At the RPBE//rev-vdW-DF2 level, the reaction Ru(acac)2(CO)2* → Ru(acac)(CO)2* + acac* on Ru(10-15) precovered with 1.2 acac per nm² (1.69 nm² cell, acac: acetylacetonate) (remark: DFT didn't follow the whole path; the top lies below the separated reactants or products) shows an energy of the transition state relative to the gas-phase reactant of 1.39 eV.

According to r2SCAN+rVV10//rev-vdW-DF2, the reaction MoO2I2* → MoO2I* + I* on Mo(321) precovered with 5.4 I per nm² (1.11 nm² cell) (remark: the same calculation in rev-vdW-DF2 missed its lab check on clean surfaces' barriers; the saddle has no imaginary mode on a rigid slab; the layer rearranges into a higher form than its reference, and a lower one may exist) has an energy of the transition state relative to the gas-phase reactant of -3.06 eV and an energy of the transition state less that on the clean surface, both relative to the gas of 4.58 eV.

According to optB88-vdW//rev-vdW-DF2, the reaction IrCp(CO)2* → IrCp(CO)* + CO* on Ir(111) precovered with 5.6 NH per nm² (1.61 nm² cell) (remark: the same calculation in rev-vdW-DF2 missed its lab check on clean surfaces' barriers; the layer has a lower arrangement that the search missed; counts from the reactant's rearranged layer; the top may be too high, as its layer is in a higher form than the reactant's; the search may have missed a lower arrangement of the layer) has an energy of the transition state relative to the gas-phase reactant of -1.82 eV.